AlInGaPSb₂ (space group P2₁, No. 4), neutral antimony on the phosphorus site, 24-atom supercell
functional: DFT (LDA)
computed occupied-unoccupied gap: 0.186 eV

Al₃P₂As (space group Imm2, No. 44)
functional: PBE+D3(BJ)
atomic volume: 21.3 Å^3/atom

WPb₂ (space group P6₂22, No. 180), (112̄0) slab, d_slab = 10.2 Å
functional: DFT (PBE)
average nearest-neighbour interatomic distance: 2.770 Å
slab thickness between the outermost nuclei: 9.819 Å
smallest interatomic separation: 2.339 Å

Cd₃Hg₃SeS₂Te₃ (space group Cm, No. 8)
functional: DFT (PBE)
atomic volume: 32.4 Å^3/atom

LiAg₂ (space group P2/m, No. 10)
functional: DFT (LDA)
smallest interatomic separation: 2.643 Å

Bi₂Te₂Se (space group R3m, No. 160)
functional: HSE06@PBE
computed lowest direct bandgap: 0.702 eV
measured: Bi2Te2Se (R-3m): band gap 0.3 eV (n-type)

InGaS₂ (space group P3m1, No. 156), sheet, 2-layer
functional: PBE+D3(BJ)
electron affinity: 4.69 eV

SrCdZnAs2 (space group P3m1), neutral Zn-on-As antisite (next to 3 Cd and 1 Zn), 45-atom cell
functional: DFT (PBEsol)
remark: doubtful
total spin moment per cell: 0.500 Bohr magnetons
maximum atom-resolved spin moment: 0.040 Bohr magnetons

W₂Ta (space group P3̄m1, No. 164), (101̄0) slab, d_slab = 3.9 Å
functional: WC
electronic density of states near the Fermi level (within about 0.2 eV): 1.218 states/eV per atom

TaNbS₄ (space group P6̄m2, No. 187), neutral carbon interstitial, 24-atom supercell
functional: rVV10
largest atomic shift in the host crystal: 0.311 Å

W₃MoS₄Se₄ (space group P3m1, No. 156), substitutional arsenic on the sulfur site (site 3 of 4), 1/12 substitution
functional: DFT (PBE)
remark: doubtful: it includes the strain energy of another functional's geometry
energy of substitution: 1.97 eV

PdNiGeSi, (010) film, approximately 12 Å thick, indexed in the unit cell of the ordered structure
functional: DFT (r2SCAN)
electronic density of states near the Fermi level (within about 0.2 eV): 0.519 states/eV per atom

Ti2HfCN2 (space group C2)
functional: DFT (r2SCAN)
atomic volume: 10.5 Å^3/atom

As2Se3 (space group R-3m), sheet, 1 layer
functional: PBE+D3(BJ)
ionisation energy: 5.28 eV

Fe (space group Fm3̄m, No. 225), (110) slab, d_slab = 4.8 Å
functional: DFT (PBE)
remark: doubtful
electronic density of states near the Fermi level (within about 0.2 eV): 1.917 states/eV per atom

TaNbO₅ (space group Pmn2₁, No. 31), substitutional phosphorus on the oxygen site (next to 2 Nb and 1 Ta), 1/20 substitution
functional: DFT (PBE)
length of lattice vector a: 3.864 Å
cell length b: 3.886 Å
c-axis length: 14.59 Å
average bond length at the dopant site (3 nearest neighbors): 2.584 Å
ΔV_atom/V_atom: 9.989 %